crystal & space group & functional & remark & total magnetic moment per atom [μB per atom] \\
\hline
TlI$_5$ & Immm, orthorhombic & r2SCAN+rVV10 & - & 0.00 \\
GaO & Imm2, orthorhombic & r2SCAN & - & 0.00 \\
NaB$_3$O$_5$ & Cm, monoclinic & r2SCAN+rVV10 & - & 0.00 \\
La3Ga & Pm-3m & r2SCAN & the magnetic order is undecided & 0.00 \\
TlAuAs$_2$ & C2/m, monoclinic & PBEsol & - & 0.00 \\
PtZr$_3$ & Pm$\bar{3}$n, cubic & LDA & - & 0.00 \\
Sn$_2$Y$_2$Ca & P4/mbm, tetragonal & PBE & - & 0.00 \\
Ga$_5$Cu$_3$As$_2$Se$_6$ & P$\bar{4}$2m, tetragonal & HSE06 & - & 0.00 \\
Hg3(BO3)F & R3m & r2SCAN+rVV10 & - & 0.00 \\
MoLi$_6$N$_4$ & P4$_2$/nmc, tetragonal & HSE06 & - & 0.00 \\
Mo$_3$MgS$_4$ & P1, triclinic & r2SCAN & - & 0.00 \\
KMg2F5 & P-62m & r2SCAN & - & 0.00 \\
BiAsF$_6$ & R3, rhombohedral & vdW-DF-cx & - & 0.00 \\
CaN$_6$ & C2/c, monoclinic & r2SCAN & - & 0.00 \\
KNO & P2$_1$/c, monoclinic & r2SCAN & - & 0.00 \\
Au$_2$SrGeSe$_4$ & I222, orthorhombic & r2SCAN+rVV10 & - & 0.00 \\